| Formula | Symmetry | System | Method | Remark | Result | observed |
|---|---|---|---|---|---|---|
| MgSnFeF6 | C2, #5 | - | r²SCAN+rVV10 | - | highest spin magnetic moment among all atomic sites 3.527 Bohr magnetons | - |
| germanium disulphide (GeS2) | Pc, #7 | Se substituting for S (site 7 of 12), 1 in 24 | DFT-HSE06 | - | calculated largest energy gap near the Fermi level 3.459 eV; calculated E_gap (HOMO-LUMO) 3.459 eV | undoped GeS2 (amorphous): optical gap = 3.15 eV |
| Sc6InN7 | R-3 | neutral Sc vacancy, 28-atom cell, from the pure elements | rSCAN | doubtful: it includes the strain energy of another functional's geometry | formation energy 9.98 eV | - |
| MgHgZn2Te4 | P3m1, #156 | neutral Mg monovacancy, 32-atom cell | DFT-PBEsol | doubtful | total spin magnetic moment of the cell 0.385 Bohr magnetons; highest spin magnetic moment among all atomic sites 0.061 Bohr magnetons | - |
| Hf5Cu3 | P4/mmm, #123 | - | N12 | - | density of states within about 0.4 eV of the Fermi energy 0.777 states/eV per atom | - |
| Ga4NP2As | Cm | (010) surface, 9.3 Å film | TASK | - | conduction band minimum below the vacuum level 3.62 eV | - |
| Hg2ZnTe3 | P3m1, #156 | (11-20) facet, 9.0 Å film | HSE12s | - | calculated E_g (direct) 1.655 eV | - |
| MoSi7C8 | I-4m2 | Sb substituting for Si (site 1 of 2), 1 in 14 | DFT-r2SCAN | - | ΔE_sub 4.02 eV | - |